First-principles data

Sb3PoBr7 (#8); r2SCAN+rVV10; average Bader charge of Sb 1.16 e; average Bader charge of Po -0.05 e; average Bader charge of Br -0.49 e
Mg2Ag4Ga5 (#71); DFT (r2SCAN); average Bader charge of Mg 1.53 e; average Bader charge of Ag -0.66 e; average Bader charge of Ga -0.09 e
Sc4RhPd2Ag (R-3m); DFT (r2SCAN); average Bader charge of Sc 1.58 e; average Bader charge of Rh -1.83 e; average Bader charge of Pd -1.64 e; average Bader charge of Ag -1.22 e
ScRhCuSn (#216); DFT (r2SCAN); average Bader charge of Sc 1.55 e; average Bader charge of Rh -1.27 e; average Bader charge of Cu -0.32 e; average Bader charge of Sn 0.04 e
Mg3Pd13 (#38); DFT (r2SCAN); average Bader charge of Mg 1.61 e; average Bader charge of Pd -0.37 e
K4(H6TeO6)(P4O12)·2H2O (#15); DFT (r2SCAN); average Bader charge of K 0.90 e; average Bader charge of H 0.63 e; average Bader charge of P 3.85 e; average Bader charge of Te 3.47 e; average Bader charge of O -1.44 e
V2Rh6Pt (#12); DFT (r2SCAN); average Bader charge of V 1.29 e; average Bader charge of Rh -0.32 e; average Bader charge of Pt -0.69 e
C16H13BF2O3 (#2); r2SCAN+rVV10; average Bader charge of C 0.13 e; average Bader charge of H 0.07 e; average Bader charge of B 2.48 e; average Bader charge of O -1.28 e; average Bader charge of F -0.86 e
Na5WO6 (C2/m); DFT (r2SCAN); average Bader charge of Na 0.87 e; average Bader charge of W 3.12 e; average Bader charge of O -1.25 e
BaIr2Zn (#166); DFT (r2SCAN); average Bader charge of Ba 1.30 e; average Bader charge of Ir -0.79 e; average Bader charge of Zn 0.29 e
columbite CoNb2O6; r2SCAN+U; average Bader charge of Co 1.49 e; average Bader charge of Nb 2.85 e; average Bader charge of O -1.20 e
ordered La3SbSe1.5S0.5 (#12); r2SCAN+rVV10; average Bader charge of La 1.56 e; average Bader charge of Sb -1.67 e; average Bader charge of Se -1.48 e; average Bader charge of S -1.59 e
WFe4Pd (#216); DFT (r2SCAN); average Bader charge of W 0.52 e; average Bader charge of Fe 0.02 e; average Bader charge of Pd -0.60 e
La2IrPt3Al4 (#115); DFT (r2SCAN); average Bader charge of La 1.62 e; average Bader charge of Ir -2.09 e; average Bader charge of Pt -2.82 e; average Bader charge of Al 1.83 e
AgBi4F13 (I-4); DFT (r2SCAN); average Bader charge of Ag 0.83 e; average Bader charge of Bi 2.29 e; average Bader charge of F -0.77 e
CdMnCrS4 (#74); DFT (r2SCAN); average Bader charge of Cd 0.94 e; average Bader charge of Mn 1.36 e; average Bader charge of Cr 1.44 e; average Bader charge of S -0.93 e
CsLuS2 (#194); r2SCAN+rVV10; average Bader charge of Cs 0.78 e; average Bader charge of Lu 2.00 e; average Bader charge of S -1.39 e
Na5TbMo4O16 (#88); DFT (r2SCAN); average Bader charge of Na 0.90 e; average Bader charge of Tb 2.30 e; average Bader charge of Mo 2.73 e; average Bader charge of O -1.11 e
Y5Rh4Ga (#123); DFT (r2SCAN); average Bader charge of Y 1.60 e; average Bader charge of Rh -1.67 e; average Bader charge of Ga -1.30 e
RbAlP2S7 (#5); r2SCAN+rVV10; average Bader charge of Rb 0.86 e; average Bader charge of Al 2.37 e; average Bader charge of P 1.61 e; average Bader charge of S -0.92 e
NdRhH6 (R-3m); DFT (r2SCAN); average Bader charge of Nd 2.05 e; average Bader charge of Rh 0.03 e; average Bader charge of H -0.35 e
Y4As3Te (#47); r2SCAN+rVV10; average Bader charge of Y 1.78 e; average Bader charge of As -1.90 e; average Bader charge of Te -1.44 e
LiTl3U2S6 (#12); r2SCAN+rVV10; average Bader charge of Li 0.92 e; average Bader charge of Tl 0.60 e; average Bader charge of U 2.07 e; average Bader charge of S -1.14 e
Ni2RhIr (#25); DFT (r2SCAN); average Bader charge of Ni 0.18 e; average Bader charge of Rh -0.08 e; average Bader charge of Ir -0.29 e
CsBaSiO3(OH) (#4); DFT (r2SCAN); average Bader charge of Cs 0.85 e; average Bader charge of Ba 1.63 e; average Bader charge of H 0.63 e; average Bader charge of Si 3.29 e; average Bader charge of O -1.60 e
Li7NpO6 (#146); r2SCAN+U; average Bader charge of Li 0.88 e; average Bader charge of Np 2.60 e; average Bader charge of O -1.46 e
Sc5CoPd2 (#55); DFT (r2SCAN); average Bader charge of Sc 1.37 e; average Bader charge of Co -2.28 e; average Bader charge of Pd -2.27 e
Y2NiAl6Si4 (#166); DFT (r2SCAN); average Bader charge of Y 1.66 e; average Bader charge of Ni -3.71 e; average Bader charge of Al 1.77 e; average Bader charge of Si -2.56 e
TlCeCr2O8 (#12); r2SCAN+U; average Bader charge of Tl 0.91 e; average Bader charge of Ce 2.27 e; average Bader charge of Cr 2.20 e; average Bader charge of O -0.95 e
Zr6Ni16Al7 (#225); DFT (r2SCAN); average Bader charge of Zr 1.49 e; average Bader charge of Ni -1.32 e; average Bader charge of Al 1.74 e
LaAsP4 (#11); DFT (r2SCAN); average Bader charge of La 1.78 e; average Bader charge of As -0.37 e; average Bader charge of P -0.35 e
Sc3FeC3 (#63); DFT (r2SCAN); average Bader charge of Sc 1.68 e; average Bader charge of Fe 0.27 e; average Bader charge of C -1.77 e